{"compound": "SrTiO3 (110) covered by trigonal Si3N4 (10-10)", "method": "r2SCAN+rVV10", "work of separation [J/m²]": 3.17, "shortest distance across [Å]": 1.65, "interface dipole [eV]": 3.19}
{"compound": "6H SiC (10-10)/PbS (100) stack", "method": "r2SCAN+rVV10 with HSE06 band edges", "valence offset (film less substrate) [eV]": -1.35}
{"compound": "ScRh/AlGaAs2 (001) Schottky junction", "method": "r2SCAN with HSE06 band edges", "remark": "this method failed its lab check", "electron barrier [eV]": 0.79, "hole barrier [eV]": 0.95}
{"compound": "RuAl (110) on a BaO (110) (rock salt structure) substrate", "method": "r2SCAN+rVV10 with HSE06 band edges", "electron barrier [eV]": 0.43}
{"compound": "I-42d CdSnAs2(100) on F-43m ZnTe(100), fit 2", "method": "r2SCAN+rVV10", "remark": "not checked against measurements", "valence offset (film less substrate) [eV]": 0.36, "conduction offset (film less substrate) [eV]": -1.22}
{"compound": "CuZn(110) on LaScO3(100) (orthorhombic perovskite structure)", "method": "r2SCAN+rVV10", "spacing [Å]": 2.27}
{"compound": "IrAs3 (110)/AlInAs2 (100) [zincblende (110)] stack", "method": "r2SCAN+rVV10 with HSE06 band edges", "valence offset (film less substrate) [eV]": 1.07, "conduction offset (film less substrate) [eV]": 0.40}
{"compound": "Pm-3m MgAg(110) on F-43m SiGe(110)", "method": "r2SCAN+rVV10", "shortest distance across [Å]": 2.57, "interface dipole [eV]": -0.74}
{"compound": "Zr/InAlP2 (001) Schottky junction", "method": "r2SCAN with HSE06 band edges", "remark": "this method failed a lab check: a barrier's change between two contacts on one III–V crystal; this method failed a lab check: a barrier's change between two nitrides or other such compounds on Si or Ge", "electron barrier [eV]": 1.02, "hole barrier [eV]": 1.21}
{"compound": "Au (111) on an Al2O3 (100) (β-gallia structure) substrate", "method": "r2SCAN+rVV10", "spacing [Å]": 2.98}
{"compound": "β-(Al0.125Ga0.875)2O3/β-(Al0.375Ga0.625)2O3 heterojunction on a (−201) β-Al0.5In0.25Ga1.25O3 substrate", "method": "a dielectric-dependent hybrid + SOC", "remark": "this method failed a lab check: barrier for holes", "hole barrier from the first layer into the second [eV]": 0.079}
{"compound": "BiI3 (0001)/CaWO4 (112) stack", "method": "r2SCAN+rVV10 with HSE06 band edges", "valence offset (film less substrate) [eV]": 1.51}
{"compound": "t-ZrO2 (100)/Mg2Ge (110) stack", "method": "r2SCAN+rVV10 with HSE06 band edges", "valence offset (film less substrate) [eV]": -4.61, "conduction offset (film less substrate) [eV]": 0.66}
{"compound": "BaAl2O4 (0001)/WSe2 (0001) stack", "method": "r2SCAN+rVV10 with HSE06 band edges", "valence offset (film less substrate) [eV]": -1.45, "conduction offset (film less substrate) [eV]": 2.77}
{"compound": "Be (0001) on cubic CdS (110)", "method": "r2SCAN+rVV10 with HSE06 band edges", "remark": "this method failed a lab check: a barrier's change between two metals on one substrate", "electron barrier [eV]": -0.18, "hole barrier [eV]": 2.29}
{"compound": "Pd (001) on a Li2SiO3 (100) (lithium metasilicate structure) substrate", "method": "r2SCAN+rVV10", "spacing [Å]": 2.21}
{"compound": "crystalline TaC on amorphous HfO2 with 2 O/nm² between them", "method": "r2SCAN meta-GGA", "remark": "a learned potential made the glass; this method failed its lab check", "effective work function [eV]": 4.498}
{"compound": "TmMg (110) on GaSb (110)", "method": "r2SCAN+rVV10 with HSE06 band edges", "remark": "this method failed a lab check: a barrier's change between two metals on one substrate; 4f levels left out", "electron barrier [eV]": 0.37, "hole barrier [eV]": 0.25}
{"compound": "CuCrO2 (1-102)/cubic CdSe (100) stack", "method": "r2SCAN+rVV10 with HSE06 band edges", "valence offset (film less substrate) [eV]": 0.14, "conduction offset (film less substrate) [eV]": 2.01}
{"compound": "La2Hf2O7 (110) covered by SrTiO3 (110)", "method": "r2SCAN+rVV10", "work of separation [J/m²]": 1.03, "shortest distance across [Å]": 2.01, "interface dipole [eV]": 0.75}
{"compound": "ErSi/AlGaSb2 (110) Schottky junction", "method": "r2SCAN with HSE06 band edges", "remark": "this method failed a lab check: a barrier's change between two contacts on one III–V crystal; this method failed a lab check: a barrier's change between two nitrides or other such compounds on Si or Ge; 4f levels left out", "electron barrier [eV]": 0.21, "hole barrier [eV]": 0.64}
{"compound": "In/ZrO2", "method": "r2SCAN with HSE06 band edges", "remark": "a learned potential made the glass; doubtful", "hole barrier [eV]": 3.903}
{"compound": "Nb5Se4 (110) covered by HoMg (100)", "method": "r2SCAN+rVV10", "work of separation [J/m²]": 2.01, "shortest distance across [Å]": 2.70, "contact potential [eV]": -0.74}
{"compound": "Cr (110) on a MgTiO3 (10−14) (ilmenite structure) substrate", "method": "r2SCAN+rVV10 with HSE06 band edges", "electron barrier [eV]": 0.99}
{"compound": "Hf (0001) on a HfSiO4 (100) (zircon structure) substrate", "method": "r2SCAN+rVV10 with HSE06 band edges", "electron barrier [eV]": 2.23}
{"compound": "HfNi2Ga/6H-SiC (000-1) Schottky junction", "method": "r2SCAN with HSE06 band edges", "remark": "this method failed its lab check", "electron barrier [eV]": 1.33, "hole barrier [eV]": 1.58}
{"compound": "ZnTe (110) covered by Th (110)", "method": "r2SCAN+rVV10", "shortest distance across [Å]": 2.98, "interface dipole [eV]": -1.14}
{"compound": "LaS on Ge(001)", "method": "r2SCAN meta-GGA", "interface energy [J/m²]": 0.53}
{"compound": "largely disordered Pb3Al on amorphous ZrO2", "method": "r2SCAN meta-GGA", "remark": "a learned potential made the glass", "work function of the parted electrode [eV]": 3.951, "unrelaxed work of separation [J/m²]": 0.756}
{"compound": "Tb0.8La0.2O1.5/GaN", "method": "dielectric-dependent PBE0", "remark": "a learned potential made the glass; 4f levels left out", "computed insulator gap [eV]": 5.330}
{"compound": "Ta2Se3 (10-1) on OsSb2 (101)", "method": "r2SCAN+rVV10 with HSE06 band edges", "remark": "this method failed a lab check: a barrier's change between two metals on one substrate", "electron barrier [eV]": 0.62, "hole barrier [eV]": 0.27}
{"compound": "YB2 (10-11) on InTaO4 (010)", "method": "r2SCAN+rVV10 with HSE06 band edges", "remark": "this method failed a lab check: a barrier's change between two metals on one substrate", "electron barrier [eV]": 1.11, "hole barrier [eV]": 4.25}